crystal	symmetry	functional	remark	energy of formation [eV/atom]
monoclinic V2TaCrNb2C6	C2	GGA-PBEsol	not the ground state	-0.42
tetragonal LiInO2	I-42d	RPA@r2SCAN	-	-1.88